* O vacancy with added F near the amorphous HfO₂/amorphous In₂O₃ interface, 1.3 Å into the a-In₂O₃ from interface 1: HSE (remark: one site in one model; shallow levels aren't counted) stable charge across the gap of amorphous In2O3 1 e